crystal  space group  case  theory  remark  result
ZrO2(-111) (monoclinic, fluorinated surface, 18.0 F/nm²)  -  reaction Zr(TMEDA)* + 4 F* → Zr vacancy + ZrF4(TMEDA)(g) (TMEDA = tetramethylethylenediamine) at a top Zr atom (originally bonded to already come out onto the surface, 6.4 Å from its site, and has 6 F), 1.33 nm² cell of a rebuilt version of the surface  ωB97M-V//r²SCAN+rVV10  not checked against measurements; the surface has many rebuilt forms, and lower ones may exist; the surface is metastable, as it has a lower form  desorption energy of the etching product 3.32 eV
low-density amorphous InGaZnO4 (5.53 g/cm³)  -  Ga atom (bonded to 5 O at 1.83 to 1.98 Å), quenched sample no. 5, free of defects  DFT-r2SCAN  such values missed their lab check; a learned potential made the glass  gallium-71 quadrupolar coupling C_Q -7.0 MHz; electric field gradient asymmetry parameter 0.44
surface reaction CCHC(C)CHC_ads → CCHCCHC_ads + C_ads over Ru(10-11)  -  -  rev-vdW-DF2  -  C···C distance in the TS, breaking bond 2.19 angstrom; magnitude of the TS imaginary frequency with the slab atoms held fixed 409 cm⁻¹; total net Bader charge of the adsorbed species in the TS geometry -1.77 e; ZPVE correction to the forward barrier height -0.10 eV
TiN  Fm-3m, cubic  Ru diffusion via vacancies, substitutional on the Ti site, paired with V_Ti  optB86b-vdW on r²SCAN geometries  not checked against measurements  solute–vacancy binding enthalpy at 0 K (positive when the pair is bound) 0.29 eV
RuF3(NH2)⁻(g) → RuF3(g) + NH2⁻(g)  -  -  ωB97M-V//ωB97X-D3(BJ)  not checked against measurements  0 K dissociation energy 5.22 eV
reaction of adsorbed RhF6 with adsorbed AlH2 to form adsorbed RhF5 and AlH2F on Rh(111)  -  -  rev-vdW-DF2  this method puts whole depositions too far uphill; a bond is so stretched that an adsorbate may be little more than its pieces  reaction energy relative to isolated adsorbed species, without coadsorbate interactions -3.43 eV
gas-phase reaction AlCl2(hmds) → AlCl2 + hmds  -  hmds: bis(trimethylsilyl)amido  a collision-limit estimate on r²SCAN-D4//PBE0-D3(BJ)  not checked against measurements  log10(k∞,max/s⁻¹) at 200 °C -28.3; log10(k∞,max/s⁻¹) at 300 °C -19.8; log10(k∞,max/s⁻¹) at 400 °C -13.8
Al-doped monoclinic HfO2 (P21/c) with Al on 6.25% of cation sites and charge-compensating vacancies on 1.56% of O sites  -  +1% biaxial strain relative to the polar phase's (001) plane, lowest-energy orientation for this phase, one Hf30Al2O63 SQS cell  r²SCAN+rVV10  not checked against measurements  shortest pseudocubic lattice parameter 5.048 angstrom; second-longest pseudocubic lattice parameter 5.137 angstrom; longest pseudocubic lattice constant 5.275 angstrom
gas-phase dissociative ionization e⁻ + Ru(cod)(CO)2 → Ru(cod)(CO)⁺ + CO + 2 e⁻  -  cod: 1,5-cyclooctadiene  PBE0-D3(BJ)//ωB97X-D3(BJ)  not checked against measurements  thermodynamic energy threshold E_thr at 0 K 8.08 eV
gaseous tBuCHO  -  name: 2,2-dimethylpropanal  B2GP-PLYP-D3(BJ)//ωB97X-D3(BJ)  -  vertical ionization energy 9.76 eV; adiabatic ionisation energy 9.38 eV
B2 TiRh  Pm-3m  r2SCAN structure  r²SCAN + Boltzmann transport with a constant mean free path  not checked against measurements; the lattice has imaginary phonons at 295 K in one or more functionals  transverse orbital magnetoresistance Δρ/ρ at Bλ = 100 T nm (averaged over three axes) 0.85 %; transverse orbital magnetoresistance Δρ/ρ at Bλ = 1000 T nm (averaged over three axes) 23 %; relative resistivity change from orbital motion in a longitudinal magnetic field, averaged over three axes at Bℓ = 100 T nm 0.36 %; relative resistivity change from orbital motion in a longitudinal magnetic field, averaged over three axes at Bℓ = 1000 T nm 9.4 %
an isolated pair of neutral Co and Pd atoms  -  lowest electronic state found, relative to the separate atoms  scalar-relativistic Hartree-Fock  not checked against measurements  V(r = 0.7 Å) 561.7 eV; V(r = 0.8 Å) 324.5 eV; V(r = 0.9 Å) 196.9 eV; V(r = 1 Å) 124.0 eV; V(r = 1.1 Å) 80.02 eV; V(r = 1.2 Å) 51.99 eV
amorphous indium gallium oxide with an atomic In:Ga ratio of 1:1  -  In atom (bonded to 4 O; to 5 O without the defect; 3.63 Å from the defect) at interstitial H (charge +1; as a hydroxyl; nearest metals Ga at 2.4 Å, In at 2.7 Å, Ga at 3.0 Å, Ga at 3.0 Å and In at 3.1 Å)  LAK on r²SCAN geometries  such values missed their lab check, which had only other elements; a learned potential made the glass; the sign means little, as η is near 1  ¹¹⁵In quadrupolar coupling constant C_Q -272 MHz
Ge-doped antipolar orthorhombic Pbca ZrO2 with 6.25% of the cation sites occupied by Ge  -  -1% biaxial strain relative to the polar phase's (001) plane, lowest-energy orientation for this phase, one Zr30Ge2O64 SQS cell  HSE06 on r²SCAN+rVV10 geometries  not checked against measurements  energy relative to the polar o-phase (Pca2_1) film 20.5 meV per formula unit
amorphous gallium zinc oxide with an atomic Ga:Zn ratio of 1:5  -  O atom (bonded to 1 Ga and 2 Zn at 1.84 to 1.98 Å), quenched sample no. 2, free of defects  LAK on r²SCAN geometries  such values missed their lab check; a learned potential made the glass  electric quadrupole coupling constant C_Q of the O-17 nucleus 3.76 MHz
BCl3 on θ = 0.5 ML O (threefold hollows, 2×1) on W(110)  -  coverage 0.88 per nm², reacted: split into BCl2 (on O) and Cl (on W), 1 B-Cl bond opened  r²SCAN+rVV10  not checked against measurements; other products may be lower  reactive chemisorption energy, gas-phase reference (negative = exothermic) -1.80 eV
monoclinic HfO2  P2_1/c, monoclinic  interstitial C atom, N↑ − N↓ equivalent to 0 μB at q = +4 and 1 μB at q = +3, higher-lying local minimum at q = +3  HISS  one charge is never the lowest (negative U); the carrier changes its orbital on the way; from an extrapolated curve; such barriers missed their lab check, and real ones can be far lower  classical activation energy for electron capture at charge +4, from the CC diagram 0.01 eV
amorphous In-Ga oxide (In:Ga = 2:1)  -  In atom (with a share of the trapped electrons; neighbours O at 2.10, 2.14, 2.16 and 2.32 Å; nearest metal In at 2.79 Å; 2.38 Å from the defect) at interstitial H (charge -1; as a hydroxyl; nearest metals Ga at 2.4 Å, In at 2.4 Å, Ga at 2.4 Å, In at 2.7 Å and Ga at 2.7 Å)  DFT-r2SCAN  such values missed their lab check, which had only other elements; a learned potential made the glass; the structure isn't a minimum in HSE06; metals trap two of the electrons, and in HSE06 such forms are almost never as stable as charge +1  ¹¹⁵In quadrupolar coupling constant C_Q 367 MHz; electric field gradient asymmetry parameter 0.40
pyrite-type PtBi2  -  DFT-r2SCAN optimised crystal structure  DFT-r2SCAN  without dispersion, so weakly bound layers or chains may lie too far apart  ρ₀λ product (constant mean free path approximation) 29.3 ×10⁻¹⁶ Ω m²
initially bare InP(110), after adsorbing 8.2 HF per nm²  -  removal of one surface atom as InF3(g), 1.47 nm² cell  HSE06//r²SCAN+rVV10  not checked against measurements; a rebuilt layer, which a real surface needn't reach; an upper bound  ΔE_rem (minimum over sites found, any ligands supplied by the surface) 3.03 eV
bare Pt(111)  -  reaction MoCl5 → MoCl4* + Cl* at a full inhibitor layer of acetylacetone (enol) (bound by Hacac → C5H7O2* + ½ H2; 2.4 per nm²), 1.67 nm² cell  r²SCAN+rVV10  a surface atom is drawn up, over an unknown barrier; an unconfirmed saddle; the inhibitors move aside, over an unknown barrier  interatomic distance between the reacting molybdenum and chlorine atoms at the transition state 2.31 angstrom; interatomic distance between the reacting molybdenum and platinum atoms at the transition state 3.34 angstrom; interatomic distance between the reacting chlorine and platinum atoms at the transition state 2.92 angstrom
tetragonal-phase (P4mm) PbTiO3(001) with RuO2-terminated SrRuO3(001) top and bottom contacts shorted together  -  17-cation-layer film, PbO termination, biaxial epitaxial strain of -1%, SrRuO3 (cubic perovskite) strained to the film lattice, abrupt monodomain model  PBEsol on r²SCAN+rVV10 geometries  not checked against measurements; sensitive to spin; carriers spilled into the film in r2SCAN+rVV10, so barriers and fields reflect a pinned band edge, not the interface  E⊥ in the film (normal to the film plane, negative if opposing P) -4.0 MV/cm
the gas-phase reaction Mg(NEtMe)2 → MgH(NEtMe) + MeN=CHMe  -  -  r²SCAN-D4//PBE0-D3(BJ)  not checked against measurements  reaction enthalpy change, ΔH_rxn (298 K) 126.0 kJ/mol
amorphous Al2O3 with 7.2×10¹⁴ OH/cm²  -  MoO2Cl2 adsorbed on a full inhibitor layer of methanesulfonic acid (bound by MeSO3H + OH* → CH3SO3* + H2O; 3.6 per nm²), A = 1.11 nm² per cell  transition-state theory on r²SCAN+rVV10  not checked against measurements; one patch of a glass that a learned potential made; the slab has a lower form; with estimated vibrations  Arrhenius activation energy of molecular desorption at 400 °C 0.79 eV; log10 of the attempt frequency for molecular desorption in s⁻¹ at 400 °C 17.3; 250 °C rate constant for desorption as the intact molecule, as log10(k/s⁻¹) 9.7; 400 °C rate constant for desorption as the intact molecule, as log10(k/s⁻¹) 11.4; 550 °C rate constant for desorption as the intact molecule, as log10(k/s⁻¹) 12.4
SiCl2 adsorbed on Co/Si-terminated CoSi2(110)  -  -  RPBE//rev-vdW-DF2  the same calculation in rev-vdW-DF2 missed its lab check on binding energies  adsorption free energy in the harmonic approximation at 200 °C and 10 Pa -0.22 eV; adsorption free energy in the harmonic approximation at 300 °C and 10 Pa 0.04 eV; adsorption free energy in the harmonic approximation at 400 °C and 10 Pa 0.29 eV
amorphous SiO2 with 4.1 OH per nm²  -  etch step (*O)3SiF + FNO(g) → (*O)2SiF2 + *ONO (FNO breaking the Si-O back bond), at the Si that starts bonded to F at 1.58, O at 1.60, O at 1.61 and O at 1.63 Å, whose 1.60 Å bond breaks, 1.45 nm² cell  HSE06-D3(BJ)//r²SCAN+rVV10  not checked against measurements; one patch of a glass that a learned potential made; one site of one small amorphous model; the reference surface relaxed to a lower form; the surface is metastable, as it has a lower form  energy change on adsorption of the intact reactant (negative if bound) -0.38 eV; relative energy of the product (separated reactants = 0) 0.14 eV; energy of reaction from isolated reactants to product at the most favorable site sampled -1.32 eV
bare Cu(111) surface  -  reaction RuO4 → RuO3* + O* at a full inhibitor layer of HCOOH (bound by HCOOH → CHO2* + ½ H2; 6.7 per nm²), less one molecule per cell,, cell footprint 1.48 nm², gas pressure set to 10 Pa  transition-state theory on r²SCAN+rVV10  not checked against measurements; from a constrained structure, not a true saddle; the inhibitors move aside, over an unknown barrier; the product can fall back, so it assumes a further step that takes 1 s; with estimated vibrations  log10(net TOF / s⁻¹) at 150 °C, without competing reactions 3.0; log10(net TOF / s⁻¹) at 250 °C, without competing reactions 3.4; log10(net TOF / s⁻¹) at 350 °C, without competing reactions 3.0
Cl occupying Si sites at the coincidence-lattice interface of tetragonal MoSi2(110) against Ti-terminated TiN(111)  -  solute on the most compressed Si site, one per 0.71 nm², 4:9 cell match, 0.1° rotation, TiN strain 0.9% and 0.6%  DFT-r2SCAN  not checked against measurements; an idealized interface, with no sites tried inside the TiN  E_seg vs. substitutional solute in bulk MoSi2 (E_seg < 0: segregation favored) -1.43 eV
amorphous TiO2 with 4.1×10¹⁴ OH/cm²  -  reaction Ru(tmm)(CO)3 → Ru(tmm)(CO)2* + CO (Ru(tmm)(CO)3 = tricarbonyl(trimethylenemethane)ruthenium) at a full inhibitor layer of acetylacetone (enol) (bound by Hacac + OH* → C5H7O2* + H2O; 2.0 per nm²), cell footprint 1.46 nm², gas pressure set to 10 Pa  transition-state theory on HSE06-D3(BJ)//r²SCAN+rVV10  not checked against measurements; an unconfirmed saddle; one patch of a glass that a learned potential made; with estimated vibrations  log10(net TOF / s⁻¹) at 150 °C, without competing reactions -15.6; log10(net TOF / s⁻¹) at 250 °C, without competing reactions -12.8; log10(net TOF / s⁻¹) at 350 °C, without competing reactions -10.8
N_O defect in a-In-Ga-O (In/Ga = 3/1)  -  at an O position whose bonds measured 1.84 and 1.88 Å to Ga and 2.18 Å to In before the defect was introduced  DFT-HSE06  a learned potential made the glass; not checked against measurements, and a related check on crystals missed; one site in one model  O vacancy filling energy relative to ½N2 (q = 0 empty, q = -1 filled, EF at the CBM, negative if exothermic) 0.20 eV; O vacancy filling energy relative to ½N2 (q = +2 empty, q = -1 filled, EF at the CBM, negative if exothermic) 0.43 eV
MgO  Fm-3m  Sb on Mg's site, charge +1, no free-carrier scattering, 1e20 defects/cm³  r²SCAN + T-matrix and Boltzmann transport  this method missed its lab check on dopants that give free carriers  mean inverse phonon lifetime at 2 THz from the defect mass difference alone 2.4 ns⁻¹; mean inverse phonon lifetime at 3 THz from the defect mass difference alone 32 ns⁻¹; mean inverse phonon lifetime at 4 THz from the defect mass difference alone 400 ns⁻¹; mean inverse phonon lifetime at 6 THz from the defect mass difference alone 68 ns⁻¹; mean inverse phonon lifetime at 8 THz from the defect mass difference alone 29 ns⁻¹; mean inverse phonon lifetime at 12 THz from the defect mass difference alone 21 ns⁻¹
Heusler ScNi2In  -  J ⟂ [110] within the (001) surface plane, single crystal, Fuchs-Sondheimer-type diffuse surfaces with p = 0  r²SCAN + a Boltzmann size-effect model  not checked against measurements; its bulk resistivity comes from a calculation that missed its lab check  resistivity at 295 K for a film thickness of 5 nm 21.1 uOhm cm; resistivity at 295 K for a film thickness of 10 nm 18.0 uOhm cm; resistivity at 295 K for a film thickness of 20 nm 16.3 uOhm cm